DFT results

Compound, Space group, Case, Method, Remark, Result
wurtzite zinc oxide, "P6_3mc, no. 186", "lithium-sodium pair (Li_Zn–Na_Zn), charge -1, spin 1/2, about C1 symmetry, nucleus: Na with 4 O at 2.15 to 2.28 Å, part of the defect, 2.28 Å from the atom with the most spin", DFT-HSE06, -, ²³Na quadrupolar coupling constant CQ 5.04 MHz; electric field gradient asymmetry parameter 0.21; atomic spin population (Voronoi partitioning) 0.014 electrons; Np↑ − Np↓ in the atom's PAW sphere 0.004 electrons
indium phosphide (InP), "F-43m, no. 216", "vacant P site at the In-core 30° Shockley partial dislocation, Burgers vector 1/6⟨112⟩, line along ⟨110⟩, glide plane (111), core structure: glide set, with its core atoms paired along the line, one defect per 16.7 Å of line", DFT-r2SCAN, "this method missed its lab check in Si; the core shifts or is rebuilt, so it depends on the defects' spacing", binding energy to the dislocation in charge state 0 (positive = attractive) 1.05 eV
indium gallium zinc oxide (ZnInGaO4), "R3m, no. 160", "gallium-site boron (B_Ga), ordered structure, neutral charge state, defect concentration 1×10²⁰ cm⁻³", PBEsol (partly with r2SCAN force constants) + T-matrix and Boltzmann transport, "the same calculation in r2SCAN missed its lab check; the real, disordered material conducts heat much less well", mean phonon-defect scattering rate τ⁻¹ at 1.5 THz from the mass perturbation VM alone 0.37 ns⁻¹
polar orthorhombic (Pca21) Hf0.5Zr0.5O2 with Ga on 6.25% of the cation sites and P on 6.25% of the cation sites, -, "stress-free, one quasi-random Hf14Zr14Ga2P2O64 cell", DFT-r2SCAN, not checked against measurements, a 5.289 Å; unit-cell parameter b 5.031 Å; unit-cell parameter c 5.093 Å
5-layer stack of InSe in AbbA BccB CaaC BccB AbbA stacking, -, "registry given bottom first, anions in caps", optB86b-vdW, not checked against measurements, absolute VBM position (referenced to the vacuum above) -5.553 eV; CBM energy referenced to the top-surface vacuum level -4.964 eV
Si–N bond cleavage by aqueous H2PO4⁻ in the silicon nitride cluster model Si(NH2)2F-N(SiH3)2, -, "associative attack at 1 molar etchant, with 3 more water molecules included explicitly", ωB97M-V/SMD//B3LYP-D4, this method missed its lab check, "electronic energy of INT3 (adduct) relative to the separated reactants -148.7 kJ/mol; ΔEel(TS4, H transfer) vs. separated reactants -110.7 kJ/mol; ΔEel for separated reactants → Int4 (adduct) -120.9 kJ/mol; electronic energy of the fifth transition state (Si–N bond breaking) relative to the isolated reactants -97.7 kJ/mol; electronic energy ΔE of the product complex referenced to the free reactants -133.7 kJ/mol"
the reaction CH3CH2OH* → CH3CHOH* + H* on Rh(111) precovered with 3.0 PF3 per nm², -, 1.01 nm² cell, r2SCAN+rVV10//rev-vdW-DF2, not checked against measurements; the slab's lower magnetic state isn't used, "surface reaction energy ΔE, each adsorbate in its own cell -0.25 eV"
the reaction Ru(cymene)(tmm)* → Ru(CH2C(CH)CH2)(cymene)* + H* on Ru(0001) precovered with 7.5 O per nm², -, "1.59 nm² cell, cymene: p-cymene, tmm: trimethylenemethane", rev-vdW-DF2, this method missed its lab check on clean surfaces' barriers; any barrier to entering the layer is left out, "transition-state level on the energy profile, with the gas-phase reactant as zero -1.07 eV"
m-zirconia, -, "chlorine-niobium pair (Cl_O–Nb_Zr), charge +1, spin 1/2, on the O site with 3 Zr at a mean 2.09 Å, about C1 symmetry, nucleus: Zr with 7 O at 2.04 to 2.26 Å, 3.35 Å from the atom with the most spin", DD-PBE0 on HSE06 geometries, not checked against measurements, quadrupole interaction constant eQV_zz/h for zirconium-91 -28.1 MHz
4H-silicon carbide, "P6_3mc, no. 186", "complex formed by a silicon-on-carbon antisite defect and silicon-site vanadium, 4H polytype, charge 0, spin 1/2, on the quasi-cubic site of C and the quasi-cubic site of Si, about C1 symmetry, nucleus: C with 3 Si at 1.85 to 1.86 Å and 1 V at 1.99 Å, 1.99 Å from the atom with the most spin", r2SCAN on HSE06 geometries, -, atomic spin population (Voronoi partitioning) 0.021 electrons
a-GaZnO (Ga:Zn = 1:5), -, "H atom (neighbours Zn at 1.64 Å (which has 2 O), Zn at 2.25 Å (4 O); nearest O at 2.83 and 2.85 Å) at an O vacancy holding one H (charge 0; as H on metal; the missing O was bonded to 4 Zn; nearest metals Zn at 1.9 Å, Zn at 2.0 Å, Zn at 2.1 Å, Zn at 2.4 Å and Zn at 3.6 Å)", DFT-r2SCAN, not checked against measurements; a learned potential made the glass; this form is never the stable one in HSE06, isotropic hyperfine coupling a_iso(¹H) 82.8 MHz; smallest-magnitude eigenvalue of the ¹H hyperfine matrix 80.5 MHz; second-strongest principal hyperfine coupling to the hydrogen-1 nucleus 81.3 MHz; strongest principal hyperfine coupling to the hydrogen-1 nucleus 86.5 MHz
interstitial N in the Mo(100) subsurface, -, "weakest-bound N at 5.0 atoms/nm² (4/cell), most stable subsurface site at depth ≤ 2.15 Å, others still adsorbed", RPBE on rescaled rev-vdW-DF2 geometries, the same calculation in rev-vdW-DF2 missed its lab check on pure metals, energy with respect to surface-adsorbed N 2.29 eV
diamond-cubic germanium, -, "boron-vacancy complex (B_Ge–V_Ge), spin state with total moment 1 μB for defect charge 0 and 0 μB for defect charge -1", DFT-HSE06, the spin is unsure; the pair isn't bound at some charges; such values missed their lab check, "relaxation energy in charge state 0, from the equilibrium geometry of charge state -1 0.11 eV; Huang–Rhys S of the final charge state 0 after a vertical transition at the geometry of charge state -1 9.9; effective phonon frequency ħΩ for charge state 0 in the 0/-1 configuration coordinate diagram 11 meV; relaxation energy in charge state -1, from the equilibrium geometry of charge state 0 0.13 eV; Huang–Rhys S of the final charge state -1 after a vertical transition at the geometry of charge state 0 11; effective phonon frequency ħΩ for charge state -1 in the 0/-1 configuration coordinate diagram 12 meV"
gas-phase dissociation Nb(iPr)Cl4 → Nb(iPr)Cl3 + Cl, -, -, PBE0-D3(BJ)//ωB97X-D3(BJ), not checked against measurements, 0 K bond dissociation energy 3.14 eV
clean hexagonal La2O3(0001), -, "surface O atom (bonded to 4 La; 1.1 Å below the adsorbate-free surface's top heavy atom) beside reacted H2S (split into SH (on La) and H (on O)), adsorbed at a surface density of 0.83 × 10¹⁴ per cm²", HSE06 ΔSCF on r2SCAN+rVV10 geometries, "its lab check passed, but had no case like this; the substrate's O line converged slowly; other products may be lower; a little less sure, as it converged slowly", O 1s binding energy shift relative to the substrate peak -0.24 eV
amorphous oxide with a metal composition of In:Ga:Zn = 2:3:1, -, "In atom (with a share of the trapped electrons; neighbours O at 2.18, 2.19, 2.23 and 2.24 Å; nearest metal Ga at 2.69 Å; 3.87 Å from the defect) at an O vacancy holding one H (charge -1; as H on metal; the missing O was bonded to 1 In, 1 Ga and 2 Zn; nearest metals Zn at 1.8 Å, Zn at 1.9 Å, Ga at 2.1 Å, In at 2.4 Å and In at 3.4 Å)", LAK ΔSCF on r2SCAN geometries, "not checked against measurements; a learned potential made the glass; metals trap two of the electrons, and in HSE06 such forms are almost never as stable as charge +1; without the cell's charged background, about 0.2 eV higher per unit of positive charge", In 3d XPS binding energy shift vs. the mean over In atoms in the defect-free film -0.66 eV
Sn–O bond cleavage in Sn(OH)-OSnOH (a cluster model of SnO) by F⁻ in aqueous solution, -, "with 3 extra explicit water molecules and 1 M etchant, route where the new group first attaches to the metal", LC-ωPBE-D3(BJ)/SMD//B3LYP-D4, "this method missed its lab check; the metal has fewer neighbors than in many solids, so may react far more easily than its film; the metal may hold too few waters; ωB97M-V's barriers on metals are below measured ones; forms with a further bridge, which can be much lower, were left out", "free energy of activation ΔG_act (25 °C, max. rise from reactants or any prior minimum) 30.2 kJ/mol; per-bond log10 TST rate (rate in s⁻¹) for 1 M etchant at T = 25 °C 7.5"
amorphous In-Ga-Zn oxide (In:Ga:Zn = 2:1:3), -, "O atom (neighbours Ga at 1.85 Å (which has 4 O), Zn at 1.99 Å (4 O), Zn at 2.05 Å (4 O), Zn at 2.06 Å (4 O)), defect-free, quenched sample 3, 1 eV broadening, energy scale calibrated to ZnO's measured peak", LAK with a full core hole on r2SCAN geometries, such values missed their lab check; a learned potential made the glass, onset energy of the oxygen K-edge NEXAFS spectrum at the 0.25 Mb level 532.74 eV; O K-edge XAS centroid (528–548 eV) 538.32 eV; O K-edge XANES peak energy (peak 1 of 2) 535.6 eV; photon energy of O K-edge absorption peak 2 of 2 537.5 eV
Ti on Hf's site near the interface of monoclinic HfO2(001) on amorphous SiO2, -, "0.8 Å into the monoclinic HfO2 from interface 2, at a site bonded to 7 O", HISS, one site in one model; shallow levels aren't counted, preferred charge state with EF at the top of the valence band of monoclinic HfO2 0.00 e; defect charge state favoured when the Fermi level sits at the conduction-band minimum of m-HfO2 -1 e
hafnium nitride (HfN), "Fm-3m, no. 225", "isolated 0.9 nm thick (100) slab, 4-layer slab", PBEsol on rescaled r2SCAN geometries, this method missed its lab check on elements' work functions, work function Φ 2.26 eV
"silanol-terminated SiO2 (α-cristobalite, (101) face) with 4.9 single ≡Si–OH sites per nm²", -, "C atom (in C5H14OSbSeSi; bonded to 3 H and Si; one of 3 alike) of the adsorbed product of the step O-Sb(OEt)2* + Se(SiMe3)2 → O-Sb(OEt)(Se(SiMe3))* + SiMe3(OEt) (earlier: Sb(OEt)3 binds at O-H and loses OEt as EtOH), adsorbed at a surface density of 0.61 × 10¹⁴ per cm²", PBEsol ΔSCF on r2SCAN+rVV10 geometries, "its lab check passed, but had no case like this; the product may have lower forms; less sure, as electrons probably drifted into a level that the hole pulls down", "C 1s core ionization energy (relative to the vacuum level of the surface with no adsorbate, calibrated using one experimental peak) 289.84 eV"
Ir(111) with fcc-site O at one-quarter-monolayer coverage in a (2×2) arrangement, -, "band of the bend of CH bonded to two C and Ru (mixed with the bend of OH bonded to two Ir; the 7th highest in wavenumber of 7 such; one mode per cell) at the reacting site after the step RuCp2 → C10H9Ru* + H* (RuCp2 dissociates at a C-H bond of a ring), simulation cell of 1.0 nm²", DFT-PBEsol, such values missed their lab check in r2SCAN+rVV10; the product may have lower forms, band position (harmonic approximation) 789 cm^-1
amorphous In-Ga oxide (In:Ga = 3:1), -, "In atom (bonded to 6 O and 1 H; to 6 O without the defect; 2.43 Å from the defect) at interstitial H (charge -1; as H on metal; nearest metals In at 2.0 Å, In at 2.1 Å, In at 2.1 Å, In at 2.4 Å and In at 4.0 Å)", DFT-r2SCAN, "not checked against measurements; a learned potential made the glass; usually not the lowest form at this charge; without the cell's charged background, about 0.2 eV higher per unit of positive charge; with the core hole its sign may differ", In 1s BE shift (initial state only) vs. mean In BE of the defect-free film -0.11 eV; initial-state ΔBE(In 1s) vs. the same atom without the defect -0.02 eV
In at the Σ19 (331)[1-10] symmetric tilt grain boundary in fcc Cu, -, "substituting for Cu 2.3 Å from the boundary plane, one solute atom per 1.11 nm²", DFT-r2SCAN, this method missed its lab check, E_seg relative to a substitutional site in bulk Cu (negative if bound) -0.46 eV
"adsorbed HI on IrAl(110) (mixed Al/Ir termination, I precoverage 4.9 nm⁻²)", -, A = 1.02 nm², rev-vdW-DF2, -, q_ads (Bader) 0.12 e; ΔΦ_ads -0.08 eV; highest harmonic vibrational frequency of the adsorbate 1464 cm^-1
Si2Cl6 adsorbed on Ni/Si-terminated NiSi(111) precovered with 1.9 dmap per nm², -, "1.54 nm² cell, dmap: 1-dimethylamino-2-propoxide", r2SCAN+rVV10//rev-vdW-DF2, the same calculation in rev-vdW-DF2 missed its lab check on clean surfaces; the layer has a lower arrangement that the search missed; the clean surface's cell may differ in width, adsorption energy penalty vs. the clean surface (positive = weaker binding) 0.00 eV
zinc-blende gallium phosphide, -, "phosphorus-site silicon (Si_P), charge 0, spin 1/2, about Cs symmetry, nucleus: Ga with 3 P at 2.35 to 2.39 Å and 1 Si at 2.37 Å, 2.37 Å from the atom with the most spin, mean of 2 alike", PBEsol on HSE06 geometries, probably depends on the cell's size; sensitive to the k-mesh, atomic spin population (Voronoi partitioning) 0.013 electrons
H-terminated diamond(001)-(2×1), -, "reaction SiH3(g) + H* → SiH4(g) (abstraction by a radical) at a surface C atom, surface supercell of 1.01 nm²", ωB97M-V//r2SCAN+rVV10, r2SCAN+rVV10 missed its lab check on barriers, activation barrier from the adsorbed state 0.85 eV; transition-state energy relative to the separated reactants 0.66 eV; reverse barrier height with respect to the products in their adsorbed state 0.30 eV; effective energy barrier including the desorption step (largest climb from any state to any later state) 0.85 eV
β-gallium oxide, -, "calcium-vacancy pair (Ca_Ga–V_O), charge +2, spin 1/2, on the Ga site with 4 O at a mean 1.84 Å and the O site with 3 Ga at a mean 1.91 Å, about C1 symmetry, nucleus: Ga with 4 O at 1.83 to 1.86 Å, 3.36 Å from the atom with the most spin", r2SCAN on HSE06 geometries, -, CQ(⁶⁹Ga) 15.8 MHz; atomic spin population (Voronoi partitioning) -0.002 electrons
interstitial H near the interface of orthorhombic HfO2(100) on amorphous Al2O3, -, "3.5 Å into the amorphous Al2O3 from interface 1, bonded to 1 O at charge +1, bonded to 2 Al at charge -1", TASK, one site in one model; its depth differs with its charge; the same calculation in HSE06 missed its lab check, (+1/-1) charge transition level above the VBM of orthorhombic HfO2 3.48 eV
H loss from HCN* to give CN* and H* on the Si-terminated (210) facet of HfSi (axis convention b < c < a), -, -, rev-vdW-DF2, this method missed its lab check, "activation energy (Ea) relative to the adsorbed reactant state 0.84 eV; transition-state level on the energy profile, with the gas-phase reactant as zero -0.94 eV"
layered hexagonal (held flat) AlN with Y on 33.3% of the cation sites, -, "clamped to the wurtzite phase's (0001) plane at +2% biaxial strain, one quasi-random Al32Y16N48 cell", HSE06 on r2SCAN+rVV10 geometries, not checked against measurements, relative energy (wurtzite film = 0) 230.1 meV per formula unit